1. 2H-aluminum nitride, nitrogen-germanium pair (Nᵢ–Ge_Al), charge +1, spin 1/2, about Cs symmetry, nucleus: Al with 4 N at 1.84 to 1.88 Å, 2.54 Å from the atom with the most spin, mean of 2 alike: HSE06 hybrid DFT (remark: the isotropic part lacks core polarization) isotropic ²⁷Al hyperfine coupling a 55.4 MHz, axial ²⁷Al hyperfine coupling b (A∥ = a + 2b) 8.42 MHz
2. theta-aluminum oxide (C2/m), silicon-hafnium pair (Si_Al–Hf_Al), charge +1, spin 1/2, on the Al site with 4 O at a mean 1.77 Å and the Al site with 6 O at a mean 1.93 Å, about Cs symmetry, nucleus: Al with 4 O at 1.76 to 1.79 Å, 2.99 Å from the atom with the most spin, mean of 2 alike: PBEsol on HSE06 geometries (remark: this charge is never the stable one; the isotropic part lacks core polarization) isotropic ²⁷Al hyperfine coupling a 30.1 MHz, axial ²⁷Al hyperfine coupling b (A∥ = a + 2b) 5.50 MHz